Relaxed structures from a DFT study of CH3 adsorbed on Mo(321) precovered with 1.8 acac per nm²

They can include metastable forms and reference structures, such as a clean host or a free molecule. Learned potentials proposed many of the starting structures, and made any amorphous part.

A slab (C16H24Mo99O6), relaxed in rev-vdW-DF2 with the first 45 atoms held:
145
Lattice="13.6343 0 0 -5.9991 12.2436 0 0 0 27.5" pbc="T T F"
Mo 0 0 6
Mo 2.363 1.36 6
Mo 4.727 2.721 6
Mo 7.09 4.081 6
Mo 9.453 5.442 6
Mo -1.818 6.802 6
Mo 0.545 8.162 6
Mo 2.909 9.523 6
Mo 5.272 10.883 6
Mo 9.271 0.291 6.841
Mo 11.635 1.652 6.841
Mo 0.364 3.012 6.841
Mo 2.727 4.373 6.841
Mo 5.09 5.733 6.841
Mo 7.453 7.093 6.841
Mo -3.818 8.454 6.841
Mo -1.454 9.814 6.841
Mo 0.909 11.175 6.841
Mo 4.908 0.583 7.683
Mo 7.272 1.943 7.683
Mo 9.635 3.304 7.683
Mo -1.636 4.664 7.683
Mo 0.727 6.025 7.683
Mo 3.09 7.385 7.683
Mo 5.454 8.745 7.683
Mo 7.817 10.106 7.683
Mo -3.454 11.466 7.683
Mo 0.545 0.875 8.525
Mo 2.909 2.235 8.525
Mo 5.272 3.595 8.525
Mo 7.635 4.956 8.525
Mo 9.998 6.316 8.525
Mo -1.272 7.677 8.525
Mo 1.091 9.037 8.525
Mo 3.454 10.397 8.525
Mo 5.817 11.758 8.525
Mo 9.817 1.166 9.366
Mo 12.18 2.526 9.366
Mo 0.909 3.887 9.366
Mo 3.272 5.247 9.366
Mo 5.636 6.608 9.366
Mo 7.999 7.968 9.366
Mo -3.272 9.328 9.366
Mo -0.909 10.689 9.366
Mo 1.454 12.049 9.366
Mo 3.08 0.109 10.223
Mo 5.455 1.474 10.216
Mo 7.816 2.837 10.213
Mo 10.171 4.194 10.223
Mo -1.089 5.549 10.215
Mo 1.27 6.918 10.21
Mo 3.631 8.272 10.223
Mo 6.005 9.631 10.217
Mo -5.273 10.994 10.22
Mo 1.114 1.772 11.045
Mo 3.458 3.118 11.027
Mo 8.2 5.863 11.047
Mo -3.082 7.205 11.024
Mo 1.657 9.942 11.044
Mo 4.011 11.29 11.031
Mo 12.382 0.411 11.073
Mo 5.834 4.504 11.078
Mo -0.702 8.576 11.068
Mo 7.999 0.705 11.917
Mo 10.363 2.063 11.917
Mo -0.903 3.404 11.853
Mo 1.459 4.779 11.911
Mo 3.796 6.126 11.876
Mo 6.182 7.491 11.889
Mo 8.551 8.861 11.927
Mo -2.727 10.222 11.917
Mo -0.358 11.57 11.851
Mo 4.218 9.13 12.738
Mo 3.686 0.955 12.752
Mo 5.971 2.346 12.765
Mo 8.378 3.757 12.771
Mo 10.774 5.039 12.751
Mo -0.555 6.416 12.765
Mo 1.852 7.821 12.778
Mo 6.526 10.486 12.794
Mo -4.707 11.9 12.78
Mo 12.885 1.288 13.46
Mo 3.983 3.96 13.539
Mo 6.327 5.394 13.472
Mo -2.531 8.011 13.529
Mo -0.198 9.454 13.461
Mo 1.617 2.685 13.574
Mo 8.71 6.781 13.584
Mo 2.167 10.864 13.58
Mo 4.54 12.104 13.559
Mo 8.44 1.708 14.242
Mo 6.188 0.138 14.35
Mo 10.966 2.853 14.268
Mo -0.358 4.211 14.341
Mo 1.939 5.782 14.263
Mo 4.399 6.949 14.335
Mo -4.628 9.818 14.272
Mo -2.11 11.001 14.269
Mo 6.673 8.35 14.394
C 2.856 3.348 15.579
C -3.601 7.407 15.564
C 3.398 11.559 15.596
C 3.869 4.412 15.743
C -2.594 8.484 15.718
C 10.411 0.382 15.751
O 9.957 1.719 15.765
C 1.383 3.491 15.828
O 3.398 5.736 15.824
C 8.57 7.519 15.836
O -3.064 9.816 15.762
C 1.922 11.692 15.841
O 7.399 0.769 15.903
H 3.227 2.381 15.942
O 0.865 4.815 15.891
H 10.433 6.447 15.911
O 8.047 8.828 15.927
H 3.771 10.611 15.999
C 5.075 8.222 16.112
H 3.98 8.427 16.084
H 5.531 9.22 16.279
H 5.402 3.101 16.525
H 5.865 4.816 16.476
H -1.068 7.194 16.541
H -0.619 8.914 16.486
H 12.363 0.84 16.552
H 5.945 11.362 16.613
C 11.54 0.133 16.724
C 5.03 4.126 16.667
C -1.45 8.217 16.668
H 1.108 1.577 16.802
H 8.443 5.578 16.77
H 1.663 9.778 16.819
C 0.86 2.636 16.965
H -0.233 2.73 17.048
H 7.012 6.6 17.042
C 8.103 6.607 16.954
H 5.276 7.605 17
C 1.403 10.835 16.979
H 0.309 10.915 17.058
H 4.712 4.251 17.72
H -1.79 8.347 17.712
H 11.179 0.263 17.762
H 1.306 2.965 17.922
H 8.525 6.953 17.916
H 1.843 11.169 17.937

A slab (C16H24Mo99O6), relaxed in rev-vdW-DF2 with the first 45 atoms held:
145
Lattice="13.6343 0 0 -5.9991 12.2436 0 0 0 27.5" pbc="T T F"
Mo 0 0 6
Mo 2.363 1.36 6
Mo 4.727 2.721 6
Mo 7.09 4.081 6
Mo 9.453 5.442 6
Mo -1.818 6.802 6
Mo 0.545 8.162 6
Mo 2.909 9.523 6
Mo 5.272 10.883 6
Mo 9.271 0.291 6.841
Mo 11.635 1.652 6.841
Mo 0.364 3.012 6.841
Mo 2.727 4.373 6.841
Mo 5.09 5.733 6.841
Mo 7.453 7.093 6.841
Mo -3.818 8.454 6.841
Mo -1.454 9.814 6.841
Mo 0.909 11.175 6.841
Mo 4.908 0.583 7.683
Mo 7.272 1.943 7.683
Mo 9.635 3.304 7.683
Mo -1.636 4.664 7.683
Mo 0.727 6.025 7.683
Mo 3.09 7.385 7.683
Mo 5.454 8.745 7.683
Mo 7.817 10.106 7.683
Mo -3.454 11.466 7.683
Mo 0.545 0.875 8.525
Mo 2.909 2.235 8.525
Mo 5.272 3.595 8.525
Mo 7.635 4.956 8.525
Mo 9.998 6.316 8.525
Mo -1.272 7.677 8.525
Mo 1.091 9.037 8.525
Mo 3.454 10.397 8.525
Mo 5.817 11.758 8.525
Mo 9.817 1.166 9.366
Mo 12.18 2.526 9.366
Mo 0.909 3.887 9.366
Mo 3.272 5.247 9.366
Mo 5.636 6.608 9.366
Mo 7.999 7.968 9.366
Mo -3.272 9.328 9.366
Mo -0.909 10.689 9.366
Mo 1.454 12.049 9.366
Mo 3.092 0.111 10.222
Mo 5.463 1.465 10.217
Mo 7.819 2.827 10.22
Mo 10.176 4.202 10.219
Mo -1.092 5.564 10.223
Mo 1.267 6.924 10.223
Mo 3.638 8.268 10.225
Mo 5.993 9.64 10.211
Mo -5.278 10.998 10.22
Mo 5.851 4.492 11.037
Mo 8.19 5.841 11.027
Mo 1.657 9.938 11.049
Mo 4.019 11.285 11.028
Mo 12.381 0.424 11.071
Mo 1.116 1.777 11.055
Mo 3.48 3.134 11.068
Mo -3.08 7.226 11.083
Mo -0.708 8.588 11.08
Mo 8.004 0.686 11.911
Mo 10.371 2.067 11.921
Mo -0.893 3.432 11.89
Mo 1.458 4.797 11.897
Mo 3.816 6.123 11.864
Mo 6.188 7.491 11.916
Mo 8.528 8.848 11.879
Mo -2.756 10.227 11.871
Mo -0.368 11.567 11.897
Mo 4.179 9.11 12.747
Mo 3.651 0.961 12.765
Mo 6.015 2.342 12.78
Mo 8.388 3.701 12.752
Mo 10.728 5.079 12.789
Mo -0.525 6.418 12.781
Mo 1.851 7.812 12.773
Mo 6.576 10.509 12.791
Mo -4.694 11.854 12.773
Mo 3.992 3.985 13.434
Mo 12.915 1.259 13.466
Mo 1.617 2.622 13.518
Mo -2.561 8.111 13.463
Mo -0.251 9.465 13.463
Mo 4.55 12.101 13.535
Mo 6.348 5.396 13.57
Mo 8.712 6.688 13.554
Mo 2.166 10.862 13.581
Mo -0.408 4.234 14.24
Mo 2.053 5.598 14.235
Mo 8.478 1.638 14.279
Mo 10.965 2.835 14.271
Mo 4.329 6.948 14.328
Mo 6.671 8.487 14.278
Mo 6.178 0.253 14.37
Mo -4.526 9.631 14.351
Mo -2.219 11.105 14.389
C 7.593 6.061 15.605
C 3.52 11.483 15.615
C 10.5 0.337 15.739
C 1.275 3.798 15.736
O 10.019 1.666 15.787
H 1.826 2.818 15.795
C 6.117 6.175 15.809
C 8.594 7.135 15.761
C 2.053 11.565 15.829
O 7.529 0.634 15.937
O 5.572 7.492 15.885
O 8.101 8.457 15.852
O -1.267 12.201 15.907
H 7.974 5.098 15.963
H 3.937 10.527 15.951
O -3.509 10.663 15.975
H 1.978 4.536 16.219
H 12.484 0.82 16.471
H 0.434 3.688 16.461
H 10.18 5.876 16.516
H 6.065 11.331 16.521
H -3.079 7.613 16.55
C 11.67 0.102 16.667
C 9.753 6.872 16.698
H 1.892 9.602 16.707
H 5.948 4.262 16.779
H 5.112 2.339 16.932
H 4.471 5.255 16.884
C 5.572 5.285 16.907
H 0.417 10.577 16.875
C 1.515 10.62 16.887
C 4.34 0.384 17.09
C -3.645 11.12 17.201
H 7.912 10.676 17.413
H 11.348 0.217 17.72
C 5.118 1.514 17.666
C -2.776 12.081 17.723
H 6.175 1.239 17.805
H 9.412 6.928 17.751
H 5.891 5.662 17.897
H 1.845 10.946 17.892
C -4.79 10.581 17.989
H 8.975 9.503 18.171
H 4.686 1.861 18.612
H 2.997 0.211 18.721
H -4.892 11.103 18.947

A slab (C16H24Mo99O6), relaxed in rev-vdW-DF2 with the first 45 atoms held:
145
Lattice="13.6343 0 0 -5.9991 12.2436 0 0 0 27.5" pbc="T T F"
Mo 0 0 6
Mo 2.363 1.36 6
Mo 4.727 2.721 6
Mo 7.09 4.081 6
Mo 9.453 5.442 6
Mo -1.818 6.802 6
Mo 0.545 8.162 6
Mo 2.909 9.523 6
Mo 5.272 10.883 6
Mo 9.271 0.291 6.841
Mo 11.635 1.652 6.841
Mo 0.364 3.012 6.841
Mo 2.727 4.373 6.841
Mo 5.09 5.733 6.841
Mo 7.453 7.093 6.841
Mo -3.818 8.454 6.841
Mo -1.454 9.814 6.841
Mo 0.909 11.175 6.841
Mo 4.908 0.583 7.683
Mo 7.272 1.943 7.683
Mo 9.635 3.304 7.683
Mo -1.636 4.664 7.683
Mo 0.727 6.025 7.683
Mo 3.09 7.385 7.683
Mo 5.454 8.745 7.683
Mo 7.817 10.106 7.683
Mo -3.454 11.466 7.683
Mo 0.545 0.875 8.525
Mo 2.909 2.235 8.525
Mo 5.272 3.595 8.525
Mo 7.635 4.956 8.525
Mo 9.998 6.316 8.525
Mo -1.272 7.677 8.525
Mo 1.091 9.037 8.525
Mo 3.454 10.397 8.525
Mo 5.817 11.758 8.525
Mo 9.817 1.166 9.366
Mo 12.18 2.526 9.366
Mo 0.909 3.887 9.366
Mo 3.272 5.247 9.366
Mo 5.636 6.608 9.366
Mo 7.999 7.968 9.366
Mo -3.272 9.328 9.366
Mo -0.909 10.689 9.366
Mo 1.454 12.049 9.366
Mo 3.086 0.117 10.22
Mo 5.456 1.46 10.216
Mo 7.81 2.842 10.213
Mo 10.173 4.2 10.226
Mo -1.094 5.562 10.219
Mo 1.278 6.91 10.217
Mo 3.634 8.271 10.218
Mo 5.99 9.645 10.225
Mo -5.277 10.994 10.224
Mo 3.479 3.13 11.039
Mo 5.834 4.475 11.028
Mo 1.673 9.93 11.043
Mo 4.012 11.28 11.027
Mo 12.369 0.431 11.08
Mo 1.113 1.78 11.072
Mo 8.188 5.865 11.076
Mo -3.07 7.234 11.071
Mo -0.7 8.581 11.069
Mo 8 0.687 11.906
Mo 10.34 2.053 11.887
Mo -0.921 3.437 11.903
Mo 1.461 4.766 11.86
Mo 3.82 6.13 11.913
Mo 6.164 7.483 11.885
Mo 8.519 8.86 11.882
Mo -2.738 10.235 11.914
Mo -0.358 11.561 11.852
Mo 6.007 2.306 12.746
Mo 3.676 0.987 12.776
Mo 8.387 3.705 12.796
Mo 10.741 5.06 12.763
Mo -0.508 6.4 12.779
Mo 1.83 7.784 12.769
Mo 4.227 9.135 12.768
Mo 6.564 10.481 12.787
Mo -4.731 11.837 12.76
Mo 12.891 1.277 13.472
Mo 1.561 2.637 13.454
Mo 6.349 5.323 13.537
Mo 8.72 6.746 13.459
Mo -2.601 8.072 13.461
Mo -0.24 9.434 13.453
Mo 4.533 12.138 13.526
Mo 3.978 4.038 13.558
Mo 2.168 10.844 13.563
Mo 6.175 0.154 14.341
Mo 8.491 1.667 14.285
Mo 10.94 2.857 14.338
Mo -0.349 4.29 14.271
Mo 2 5.621 14.326
Mo 4.314 7.105 14.288
Mo -2.111 11.111 14.267
Mo 6.772 8.265 14.367
Mo -4.572 9.725 14.378
C 5.248 4.657 15.605
C 3.454 11.505 15.607
C 10.43 0.354 15.754
O 9.937 1.669 15.849
C 3.776 4.761 15.808
C 6.247 5.73 15.754
O 5.762 7.056 15.845
C 1.976 11.575 15.808
O 7.411 0.637 15.92
H 5.637 3.689 15.94
O 3.237 6.076 15.909
H 3.862 10.545 15.944
O -3.417 10.673 15.894
O 7.813 9.299 15.989
C -1.744 3.972 16.102
H 10.898 4.411 16.329
H -1.047 4.847 16.253
H 6.059 11.358 16.425
H 12.414 0.852 16.477
H 7.834 4.46 16.489
H 8.226 6.196 16.51
C 11.627 0.099 16.644
H 3.538 2.799 16.668
C 7.419 5.461 16.673
H 1.816 9.606 16.687
H 0.341 10.585 16.826
H -1.493 3.237 16.883
H 2.112 3.847 16.853
C 3.212 3.831 16.865
C 1.44 10.625 16.862
C -3.664 10.919 17.164
H 3.432 0.496 17.279
C 7.84 9.6 17.27
H 5.751 9.255 17.599
H 11.328 0.138 17.71
H 7.097 5.522 17.731
C -4.78 10.392 17.818
H -1.677 11.322 17.847
C -2.672 11.798 17.846
H 3.56 4.135 17.87
H 1.751 10.957 17.87
C 6.716 9.065 18.095
H 6.796 7.971 18.187
H -4.875 10.629 18.878
H -2.964 12.022 18.879
H 6.711 9.512 19.096

A slab (C16H24Mo99O6), relaxed in rev-vdW-DF2 with the first 45 atoms held:
145
Lattice="13.6343 0 0 -5.9991 12.2436 0 0 0 27.5" pbc="T T F"
Mo 0 0 6
Mo 2.363 1.36 6
Mo 4.727 2.721 6
Mo 7.09 4.081 6
Mo 9.453 5.442 6
Mo -1.818 6.802 6
Mo 0.545 8.162 6
Mo 2.909 9.523 6
Mo 5.272 10.883 6
Mo 9.271 0.291 6.841
Mo 11.635 1.652 6.841
Mo 0.364 3.012 6.841
Mo 2.727 4.373 6.841
Mo 5.09 5.733 6.841
Mo 7.453 7.093 6.841
Mo -3.818 8.454 6.841
Mo -1.454 9.814 6.841
Mo 0.909 11.175 6.841
Mo 4.908 0.583 7.683
Mo 7.272 1.943 7.683
Mo 9.635 3.304 7.683
Mo -1.636 4.664 7.683
Mo 0.727 6.025 7.683
Mo 3.09 7.385 7.683
Mo 5.454 8.745 7.683
Mo 7.817 10.106 7.683
Mo -3.454 11.466 7.683
Mo 0.545 0.875 8.525
Mo 2.909 2.235 8.525
Mo 5.272 3.595 8.525
Mo 7.635 4.956 8.525
Mo 9.998 6.316 8.525
Mo -1.272 7.677 8.525
Mo 1.091 9.037 8.525
Mo 3.454 10.397 8.525
Mo 5.817 11.758 8.525
Mo 9.817 1.166 9.366
Mo 12.18 2.526 9.366
Mo 0.909 3.887 9.366
Mo 3.272 5.247 9.366
Mo 5.636 6.608 9.366
Mo 7.999 7.968 9.366
Mo -3.272 9.328 9.366
Mo -0.909 10.689 9.366
Mo 1.454 12.049 9.366
Mo 3.098 0.108 10.22
Mo 5.454 1.465 10.222
Mo 7.805 2.843 10.22
Mo 10.174 4.198 10.22
Mo -1.095 5.562 10.222
Mo 1.275 6.906 10.222
Mo 3.629 8.277 10.211
Mo 5.991 9.641 10.22
Mo -5.272 10.997 10.221
Mo 3.486 3.129 11.043
Mo 5.828 4.478 11.03
Mo -0.705 8.577 11.047
Mo 1.655 9.923 11.028
Mo 12.38 0.427 11.062
Mo 1.118 1.782 11.07
Mo 8.188 5.863 11.081
Mo -3.068 7.228 11.078
Mo 4.014 11.301 11.065
Mo 10.351 2.061 11.848
Mo 8.004 0.701 11.92
Mo -0.923 3.435 11.908
Mo 1.459 4.759 11.86
Mo 3.822 6.129 11.914
Mo 6.162 7.487 11.877
Mo 8.511 8.864 11.869
Mo -2.734 10.209 11.898
Mo -0.362 11.571 11.915
Mo 1.82 7.749 12.746
Mo 3.643 0.98 12.786
Mo 6.024 2.336 12.758
Mo 8.39 3.688 12.795
Mo 10.725 5.054 12.763
Mo -0.513 6.43 12.775
Mo 4.216 9.145 12.795
Mo 6.577 10.485 12.772
Mo -4.708 11.836 12.76
Mo 12.858 1.258 13.463
Mo 1.562 2.636 13.457
Mo 6.344 5.328 13.541
Mo 8.709 6.747 13.458
Mo -2.621 8.098 13.459
Mo 2.188 10.74 13.532
Mo 4.558 12.168 13.459
Mo 3.976 4.036 13.57
Mo -0.198 9.498 13.575
Mo 6.118 0.276 14.283
Mo 8.628 1.469 14.273
Mo 10.919 2.919 14.307
Mo -0.326 4.297 14.257
Mo 1.988 5.601 14.333
Mo 4.313 7.116 14.286
Mo 6.745 8.261 14.354
Mo -4.583 9.738 14.388
Mo -2.183 11.14 14.368
C 5.24 4.69 15.605
C 1.154 10.114 15.613
C 2.139 11.206 15.738
O 7.665 0.295 15.78
C 3.765 4.801 15.815
C 6.24 5.761 15.757
C -0.312 10.198 15.825
O 3.222 6.119 15.903
O 5.749 7.082 15.857
H 1.569 9.156 15.944
O -3.632 10.838 15.903
O -0.832 11.512 15.936
H 5.623 3.724 15.952
O 7.768 9.285 15.976
C -1.752 3.823 16.114
H -0.865 4.486 16.347
H 11.016 4.429 16.442
H 7.832 4.496 16.488
H 8.212 6.234 16.524
H 3.701 9.951 16.515
H 4.122 11.684 16.473
C 7.41 5.493 16.679
H -0.475 8.235 16.702
C 3.307 10.966 16.666
H 3.605 2.88 16.767
H 12.002 2.953 16.784
H 2.122 3.862 16.878
C 3.222 3.9 16.904
H -1.951 9.208 16.865
C -0.854 9.251 16.881
H 2.7 0.981 16.956
C -4.018 11.251 17.093
C 7.638 9.732 17.207
H 5.559 9.302 17.431
C 2.751 0.14 17.671
H 7.083 5.546 17.736
C -5.126 10.691 17.73
H 2.985 11.077 17.719
H -2.182 12.131 17.772
H 3.539 4.27 17.898
H -0.527 9.577 17.887
C 6.496 9.189 17.996
H 6.62 8.107 18.16
H 2.339 0.459 18.636
H -5.348 11.056 18.732
H 6.407 9.697 18.963
